First-principles data

PuPt2Si2 (space group P4/nmm, #129), (100)-oriented surface, 8.4 Å film by DFT (LDA) (remark: not the ground state) -> D(E) averaged from about 0.2 eV below to about 0.2 eV above E_F 2.423 states/eV per atom, spin polarisation near the Fermi level 82.41 %, largest on-site spin moment 5.072 μ_B
Ag2In5Sn (space group Cm, #8), (010)-oriented surface, 6.4 Å film by hybrid DFT (HSE06) (remark: doubtful) -> D(E) averaged from about 0.2 eV below to about 0.2 eV above E_F 0.270 states/eV per atom
RuO2 (space group C2/m), (100) surface, 6.9 Å film by vdW-DF-cx -> D(E) averaged from about 0.2 eV below to about 0.2 eV above E_F 0.723 states/eV per atom
TiVGe (space group P4/nmm, #129), (101)-oriented surface, 9.5 Å film by DFT (LDA) -> D(E) averaged from about 0.2 eV below to about 0.2 eV above E_F 0.974 states/eV per atom
Ba3Sr2Pt (space group Immm, #71), (100)-oriented surface, 8.8 Å film by DFT (r2SCAN) -> D(E) averaged from about 0.2 eV below to about 0.2 eV above E_F 0.942 states/eV per atom
Sc6Zr2Ag, (10-10)-cut slab, about 15 Å thick (on the ordered crystal's own axes) by DFT (PBEsol) -> D(E) averaged from about 0.2 eV below to about 0.2 eV above E_F 1.460 states/eV per atom
Y2RhNiAl, (100)-cut slab, about 8 Å thick (on the ordered crystal's own axes) by BEEF-vdW -> D(E) averaged from about 0.2 eV below to about 0.2 eV above E_F 0.882 states/eV per atom
FeIr4Zn, (110)-cut slab, about 8 Å thick by DFT (LDA) (remark: not the ground state) -> D(E) averaged from about 0.2 eV below to about 0.2 eV above E_F 1.221 states/eV per atom, spin polarisation near the Fermi level -0.73 %, largest on-site spin moment 2.625 μ_B